Compound	Symmetry	System	Theory	Remark	Result
alpha-aluminium oxide	-	beryllium-for-aluminum substitution, charge 0, spin 1/2, about C1 symmetry, nucleus: Al with 6 O at 1.85 to 1.97 Å, 3.35 Å from the atom with the most spin	HSE06	the isotropic part lacks core polarization	isotropic component of the aluminum-27 hyperfine interaction -4.68 MHz; ²⁷Al dipolar hyperfine coupling b (A∥ = a_iso + 2b) 0.45 MHz
free-standing (001) slab of antipolar orthorhombic (Pbca) ZrO2 with 6 cation layers	-	indexed on a 10.1 × 5.3 × 5.1 Å cell, with 2 × (O replaced by NH) on each face per 53 Å² cell	r2SCAN+rVV10	not checked against measurements	mean effective coordination number CN_eff for cation plane 1 from the top surface and its counterpart from the bottom surface 5.0; mean effective coordination number CN_eff for cation plane 2 from the top surface and its counterpart from the bottom surface 6.7; mean effective coordination number CN_eff for cation plane 3 from the top surface and its counterpart from the bottom surface 6.8
quartz (silicon dioxide)	P3221	sulfur-for-oxygen substitution neighboring a tin-for-silicon substitution, charge +1, spin 1/2, about C1 symmetry, nucleus: O with 2 Si at 1.58 to 1.63 Å, 3.01 Å from the atom with the most spin	HSE06	-	¹⁷O isotropic hyperfine coupling constant -2.25 MHz; anisotropic ¹⁷O hyperfine coupling constant b (A∥ = a + 2b) -5.13 MHz; ¹⁷O quadrupole coupling constant -5.34 MHz; asymmetry parameter of the electric-field-gradient (EFG) tensor 0.31; Voronoi spin population of the atom 0.028 electrons; s contribution to the site's PAW-sphere spin magnetisation 0.001 electrons
P≡Ge3 in place of •Ge≡Ge3 near the (001) Ge/GeO2 interface	-	0.8 Å into the Ge from interface 1	HISS	one site in one model; not checked against measurements	passivation reaction energy (negative if exothermic) exchanging atoms with black P and Ge (Fermi level at mid-gap of Ge) -0.83 eV
reaction Al(Me-amd)(C2H5)2* → Al(Me-amd)(C2H5)* + C2H5* on Al-terminated NiAl(100)	-	Me-amd: N,N'-dimethylacetamidinate	harmonic transition-state theory on r2SCAN+rVV10//rev-vdW-DF2	the same calculation in rev-vdW-DF2 missed its lab check on barriers	300 °C reverse rate constant per site at unit coverages, log10(k/s⁻¹) 2.2; log₁₀ of the surface reaction probability per collision from the gas phase at 300 °C 0.0
perovskite cell of 8 BaTiO3 units with co-substitution of 1 Ba by Bi and 1 Ti by Sc	-	one quasi-random cell, stress-free, space group R3m, pseudocubic axes a ≤ b ≤ c	r2SCAN+rVV10	not checked against measurements; the cell is polar, so this may be a frozen ferroelectric's response; includes local shifts around the defects	polarization P from ionic displacements and formal charges 29.0 μC cm⁻²
equilibrium in water between reactants [MoO2(C2O4)(OH)(H2O)]⁻ + C2H2O4 and products [MoO2(C2H2O4)(C2O4)(OH)]⁻ + H2O	-	ligand, in any protonation state: oxalate	ωB97M-V/SMD//B3LYP-D4 with 12 explicit outer waters plus a DLPNO-CCSD(T) correction found without them	not checked against measurements, and ωB97M-V/SMD's mean absolute error on binding constants is 2.5 log units	log K at 25 °C -1.1
O_i near the Al2O3/4H-SiC(0001) interface	-	5.0 Å into the 4H-SiC from interface 2, the C face, (000-1), of 4H-SiC against Al2O3, bonded to 1 C + 2 Si at charge +2, bonded to 3 Si at charge -2	r2SCAN	one site in one model; involves a charge that breaks a bond of the interface's own; the same calculation in HSE06 missed its lab check	effective correlation energy U_eff at charge state 0 2.18 eV; effective correlation energy U_eff at charge state -1 0.64 eV
non-crystalline In-Zn oxide of metal composition In:Zn = 2:1	-	O atom (bonded to 2 In and 2 Zn; 2.73 Å from the defect) at an O vacancy holding one H (charge +1; as H on metal; the missing O was bonded to 2 In and 1 Zn; nearest metals Zn at 1.8 Å, In at 2.1 Å, In at 2.6 Å, In at 3.7 Å and Zn at 3.8 Å)	r2SCAN	not checked against measurements; a learned potential made the glass; includes a lasting rearrangement of the glass; without the cell's charged background, about 0.2 eV higher per unit of positive charge; with the core hole its sign may differ	initial-state oxygen 1s core-electron binding energy minus its mean value in the film without defects -0.13 eV; ΔEB(O 1s, initial state) with respect to the same site in the defect-free cell 0.07 eV
sphalerite (zinc(II) sulfide)	-	iridium-for-zinc substitution, in the growth that favours it most, with chemical potentials relative to the elements of 0 eV for Ir and -1.12 eV for Zn	r2SCAN with HSE06 band edges	not checked against measurements	ΔHf (EF = E_VBM + Eg/2) 2.51 eV
an adatom of F on free-standing monolayer WSe2 (2H) under 4% biaxial tension	-	-	dielectric-dependent range-separated hybrid r2SCAN	the same atoms are lower as another defect; such values missed their lab check	(+/0) thermodynamic transition level above the valence band edge 0.60 eV; (+/0) thermodynamic transition level below the conduction band edge 1.35 eV; (+1/0) charge transition level relative to the vacuum level -5.24 eV
lone W adatom on the Sb-alloyed Cu(111) surface, with Sb in 25% of top-layer sites	-	-	r2SCAN+rVV10	this method missed its lab check on metal adatoms; functionals disagree on its spin; the added element's arrangement is assumed; one such structure, met by chance	adsorption energy from the free atom, once it has entered or rearranged the surface -6.090 eV
exchange reaction HfF4(g) + SiCl(CH3)3(g) → HfClF3(g) + SiF(CH3)3(g)	-	-	transition-state theory with Eckart tunneling on ωB97M-V//ωB97X-D3(BJ)	not checked against measurements	log10(k∞/cm³ molecule⁻¹ s⁻¹) at 100 °C -18.4; log10(k∞/cm³ molecule⁻¹ s⁻¹) at 200 °C -17.6; log10(k∞/cm³ molecule⁻¹ s⁻¹) at 300 °C -17.0; log10(k∞/cm³ molecule⁻¹ s⁻¹) at 400 °C -16.6
hydroxylated (0001) slab of hexagonal La2O3 (OH coverage: 10.0 nm⁻²)	-	surface O atom (bonded to H and 2 La, and to Zr of the adsorbate; level with the adsorbate-free surface's top heavy atom) beside the adsorbed product of the step O-Zr(NMe2)3* + H2O → O-Zr(NMe2)2(OH)* + HNMe2 (earlier: Zr(NMe2)4 binds at O-H and loses NMe2 as HNMe2), coverage 0.83 per nm²	r2SCAN ΔSCF on r2SCAN+rVV10 geometries	its lab check passed, but had no case like this; one of several forms of this termination; the surface is metastable, as it has a lower form; the product may have lower forms; a little less sure, as it converged slowly	O 1s core ionization energy (relative to the vacuum level of the surface with no adsorbate, calibrated using one experimental peak) 534.72 eV
Si–C bond cleavage by aqueous F⁻ in the low-k organosilicate cluster model Si(CH3)(OH)2-CH3	-	3 further explicit waters, etchant at 1 mol/L, associative path	r2SCAN-D4/SMD//B3LYP-D4	this method missed its lab check	Gibbs free energy of the reactant complex relative to the separated reactants at 25 °C 15.1 kJ mol⁻¹; activation free energy from the separated reactants to the first transition state (Si–F bond formation) at 25 °C 76.2 kJ mol⁻¹; G_rel of the intermediate (adduct, 25 °C, separated reactants as reference) 60.7 kJ mol⁻¹; Gibbs free energy change ΔG on going from the separated reactants to the second TS (Si–C scission and hydrogen transfer) at 25 °C 154.6 kJ mol⁻¹; G(product complex) − G(separated reactants) at 25 °C -70.9 kJ mol⁻¹
a-InGaZnO (In:Ga:Zn = 4:1:1)	-	O atom (bonded to 4 In; 3.97 Å from the defect) at interstitial H (charge +1; as a hydroxyl; nearest metals Ga at 2.6 Å, In at 2.6 Å, In at 2.8 Å, In at 3.0 Å and In at 3.3 Å)	HSE06 on r2SCAN geometries	such values missed their lab check; a learned potential made the glass; the structure isn't a minimum in HSE06; includes a lasting rearrangement of the glass	¹⁷O QCC (C_Q) 2.47 MHz
Si0.5Ge0.5(100) with each Si–Ge dimer capped by OH at Si and H at Ge, alternating sides along the row	-	etch step (*Ge)2(*GeH)Si(OH) + HF(g) + HF(g) → (*Ge)(*GeH)SiF(OH) + *GeH + HF(g) (HF breaking the Si-Ge back bond, with a second HF as the proton's relay), at the Si that starts bonded to O at 1.66, Ge at 2.39, Ge at 2.39 and Ge at 2.46 Å, whose 2.39 Å bond breaks, 1.22 nm² cell	rev-vdW-DF2//r2SCAN+rVV10	not checked against measurements; one random arrangement of the alloy	coadsorption energy E_coads of both reactant molecules (negative = bound) -1.34 eV; ΔE_rxn with reactants and products at infinite separation -0.57 eV; reaction energy E_rxn (separated reactants to separated products, best of the sites sampled) -0.77 eV; energy change on forming the adsorbed products from the separated reactants -0.89 eV
wurtzite GaN co-doped with Zn (8.33% of cation sites) and Si (8.33% of cation sites)	-	(0001) film at 0% biaxial strain, one quasi-random Ga40Zn4Si4N48 cell, uniform polarization reversal through the layered hexagonal structure	r2SCAN	the same calculation in r2SCAN+rVV10 missed its lab check; real films switch at far lower fields	intrinsic Ec from the steepest slope of the path (forward) 44.6 MV/cm; homogeneous-switching coercive field from the path's steepest slope, backward 44.2 MV/cm
3C-silicon carbide	-	vanadium-for-carbon substitution, charge +1, 2 unpaired electrons, V relaxed off the site, like an interstitial beside a vacancy, no free-carrier scattering, 1e20 defects/cm³, 300 K, relaxation-time approximation	PBEsol (partly with r2SCAN force constants) + T-matrix and Boltzmann transport	the same calculation in r2SCAN missed its lab check on dopants that give free carriers; the defect's scattering is probably a little low; leaves out scattering by the defect's spin or reorientation; may not be converged in the phonon mesh; sensitive to a small gap between the defect's levels	frequency below which phonons contribute 50% of κL 1.8 THz; phonon MFP at 50% thermal conductivity accumulation 2400 nm
tetragonal strontium titanium oxide	I4/mcm	zinc-for-titanium substitution, charge -1, spin 1/2, about C1 symmetry, nucleus: O with 1 Ti at 1.82 Å, 1 Zn at 2.05 Å and 4 Sr at 2.68 to 2.84 Å, 2.93 Å from the atom with the most spin, mean of 2 alike	r2SCAN on HSE06 geometries	this charge is never the stable one; some of the distortion may be the host's own; in a test radical the isotropic part was over 25% off the all-electron value	¹⁷O isotropic hyperfine coupling constant -4.29 MHz; anisotropic ¹⁷O hyperfine coupling constant b (A∥ = a + 2b) -2.62 MHz
Al(Me-amd)(C2H5)2 on the Al/Ir-terminated IrAl(110) surface	-	Me-amd: N,N'-dimethylacetamidinate	detailed balance with unit sticking on rev-vdW-DF2	this method missed its lab check on binding energies	lg(k_des/s⁻¹) at T = 200 °C -0.1
first transition state of Ge-Si bond breaking in the wet etching of SiGe by aqueous NH2O⁻ (cluster model GeH(OH)2-SiH3)	-	3 further explicit waters, etchant at 1 mol/L, associative path; at this point: Ge-O forms and H transfer	ωB97M-V/SMD//B3LYP-D4	-	Wiberg bond index of the Ge–Si bond to the leaving group 0.94; IAO net charge q(Ge) of the central atom 1.00 e; IAO partial charge of the leaving silicon atom 0.41 e; Ge-O Wiberg bond order (forming bond) 0.11
bare (110) face of Mo	-	one impact of a neutral 25 eV Xe atom, incident along the normal, on a line that passes 0.87 Å from Mo at the top and 0.84 Å from Mo 2.1 Å below the top, slab at 0 K, at the moment of the greatest force on the projectile	r2SCAN	not checked against measurements; one trajectory, not a mean	potential energy U, with U = 0 for the slab at rest and the projectile infinitely far away 10.34 eV
the aqueous cleavage of the Ge-Ge bond of GeH2(GeH3)-GeH3 (a cluster model of germanium) by HF	-	no further explicit waters, etchant at 1 mol/L, direct path with no adduct	PBE0-D3(BJ)/SMD//B3LYP-D4	this method missed its lab check; ωB97M-V's barriers for Ge and SiGe are far above those from measured etch rates	Gibbs free energy of activation ΔG‡ at 25 °C for the greatest climb from the reactants or any previously reached minimum 193.9 kJ mol⁻¹; log10(k_Eyring/s⁻¹) per bond at 25 °C with 1 mol/L etchant -21.2
Pr-substituted Pbca Hf0.5Zr0.5O2 (antipolar orthorhombic), Pr/(all cations) = 6.25%, compensating O vacancy site fraction = 1.56%	-	stress-free, one quasi-random Hf15Zr15Pr2O63 cell	PBEsol	not checked against measurements	short lattice constant of the pseudocubic cell 5.033 Å; intermediate axis length of the pseudocubic unit cell 5.098 Å; longest pseudocubic axis 5.257 Å
m-Hf0.5Zr0.5O2 (-111) slab in vacuum (P21/c, 6 cation layers)	-	Hf and Zr in alternate planes, bare, doped with 1 La for Hf and 1 F for O per 44 Å² cell, dopants in the outermost cation layer	PBEsol on r2SCAN+rVV10 geometries	not checked against measurements	solution energy of La taking up hexagonal La2O3 and HF and giving off monoclinic HfO2 and H2O -2.215 eV per La; change in vacuum-level offset upon doping (face nearer the dopants minus far face) -0.87 eV
a-InGaZnO (In:Ga:Zn = 2:3:1)	-	H atom (neighbours Ga at 1.89 Å (which has 4 O), Ga at 1.97 Å (4 O), In at 1.99 Å (5 O); nearest O at 2.42 and 2.46 Å) at interstitial H (charge -1; as H on metal; nearest metals Ga at 1.9 Å, Ga at 2.0 Å, In at 2.0 Å, Zn at 2.6 Å and In at 3.3 Å)	r2SCAN	such values missed their lab check, which had only other elements; a learned potential made the glass; usually not the lowest form at this charge	²H NMR quadrupolar coupling parameter C_Q -0.036 MHz; EFG tensor asymmetry 0.61
a-InGaZnO (In:Ga:Zn = 3:2:1)	-	O atom (bonded to 2 In and 2 Zn; 3.35 Å from the defect) at an O vacancy (charge +2; the missing O was bonded to 1 In, 1 Ga and 1 Zn; nearest metals Ga at 2.2 Å, In at 2.5 Å, Zn at 2.6 Å, In at 3.1 Å and Ga at 3.5 Å)	HSE06 on r2SCAN geometries	such values missed their lab check; a learned potential made the glass; the sign means little, as η is near 1	¹⁷O QCC (C_Q) 3.17 MHz
aqueous conversion of [Cr(C2H8N2)(OH)(H2O)3]²⁺ (octahedral, quartet, ligand bound by 2 amine N) to [Cr(C2H9N2)(OH)2(H2O)3]²⁺ (octahedral, quartet, ligand bound by 1 amine N, protonated at amine N)	-	balanced by liquid water; ligand, in any protonation state: ethylenediamine	ωB97M-V/SMD//B3LYP-D4 with no outer waters	not checked against measurements	standard Gibbs energy difference (products − reactants) at 25 °C 30.0 kJ mol⁻¹
interstitial H in non-crystalline Ga-Zn oxide of metal ratio Ga:Zn = 2:1	-	168-atom sample no. 8	HSE06 (relaxed in HSE06) + transition-state theory with r2SCAN prefactors	a learned potential made the glass; the activation energy is too high, to judge by measurements	base-10 logarithm of the diffusivity prefactor D0 in cm²/s in the +1 charge state, 100–400 °C -1.2
gas-phase dissociative ionization e⁻ + CrO2(NMe2)2 → CrO2(NMe2) + NMe2⁺ (rearranged) + 2 e⁻	-	-	PBE0-D3(BJ)//ωB97X-D3(BJ)	not checked against measurements; the double hybrid and the other functionals disagree	reaction threshold energy from thermochemistry at 0 K 8.12 eV
Ni_4 supported on β-Si3N4 (10-10) with 4.5 NH2 per nm² and 4.5 NH per nm²	-	lowest form found, unreacted with the surface	PBEsol	the same calculation in r2SCAN+rVV10 missed its lab check; may include a change of the surface itself; an atom lies within the surface	−E_form per atom of the adsorbed cluster, relative to isolated adatoms (positive = stable) 0.78 eV; single-atom removal energy, referenced to an isolated adatom on the surface 0.94 eV